DFT results

MnCoPt2Ni2 intermetallic (P2/m); BEEF-vdW; DOS near EF (about ±0.2 eV) 0.940 states/eV per atom; spin polarization ratio near the Fermi energy -26.15 %; highest spin moment of any atom 3.497 Bohr magnetons
VHfTaC3 (I4mm); mBEEF; DOS near EF (about ±0.2 eV) 0.476 states/eV per atom
FeCo3Pd2 (P-3m1); DFT-HSE06; DOS near EF (about ±0.2 eV) 0.436 states/eV per atom; spin polarization ratio near the Fermi energy -49.90 %; highest spin moment of any atom 3.250 Bohr magnetons
Ru4CoAl5 intermetallic (P4/mmm), (101) surface, slab thickness = 11.6 Å; DFT-r2SCAN; DOS near EF (about ±0.2 eV) 0.723 states/eV per atom
FePt2Ni8 intermetallic, slab cut parallel to the (100) plane, around 12 Å in thickness, indices relative to the ordered structure's axes, outermost Pt exchanged for Co; AM05; DOS near EF (about ±0.2 eV) 1.236 states/eV per atom; spin polarization ratio near the Fermi energy -66.29 %; highest spin moment of any atom 2.674 Bohr magnetons
lanthanum platinum silicide La3Pt2Si4 (C2/m), (001) surface, slab thickness = 8.3 Å; DFT-PBEsol; DOS near EF (about ±0.2 eV) 0.853 states/eV per atom
Mn2Au3Al (P4mm), (110) surface, 9.5 Å film; optB88-vdW; DOS near EF (about ±0.2 eV) 0.439 states/eV per atom; spin polarization ratio near the Fermi energy -30.06 %; highest spin moment of any atom 4.192 Bohr magnetons
alpha-Sr2VO4 (I4/mmm), (001) surface, slab thickness = 6.3 Å; rev-vdW-DF2; DOS near EF (about ±0.2 eV) 0.408 states/eV per atom; spin polarization ratio near the Fermi energy 84.87 %
zirconium titanium boride ZrTiB4 (P6/mmm), (11-20) surface, slab thickness = 4.6 Å; DFT-HSE06 (remark: doubtful); DOS near EF (about ±0.2 eV) 0.283 states/eV per atom
Ge2 Pd3 Si1 Ti3 (P-62m), (10-10) surface, slab thickness = 5.7 Å; DFT-PBEsol; DOS near EF (about ±0.2 eV) 1.184 states/eV per atom
Fe4Pt4Ni intermetallic (I4/mmm), (100) surface, slab thickness = 8.1 Å; DFT-HSE06; DOS near EF (about ±0.2 eV) 0.430 states/eV per atom; spin polarization ratio near the Fermi energy -39.34 %; highest spin moment of any atom 3.434 Bohr magnetons
AuCuIn intermetallic (I4mm), (100) surface, slab thickness = 8.5 Å; DFT-PBEsol (remark: doubtful); DOS near EF (about ±0.2 eV) 0.368 states/eV per atom
hafnium gallium nitride Hf10Ga6N (P-31m), (10-11) surface, slab thickness = 8.7 Å; DFT-HSE06; DOS near EF (about ±0.2 eV) 0.559 states/eV per atom
PdAl (P213), (110) surface, 3.4 Å film; DFT-HSE06 (remark: doubtful); DOS near EF (about ±0.2 eV) 0.477 states/eV per atom
C1 Cr1 N1 Zr1 (R3m), (11-20) surface, slab thickness = 6.3 Å; DFT (LDA) (remark: not the ground state); DOS near EF (about ±0.2 eV) 0.601 states/eV per atom; spin polarization ratio near the Fermi energy -7.40 %; highest spin moment of any atom 1.524 Bohr magnetons
MoCr4 intermetallic (I4/m), (100) surface, slab thickness = 16.1 Å; DFT-PBEsol; DOS near EF (about ±0.2 eV) 0.888 states/eV per atom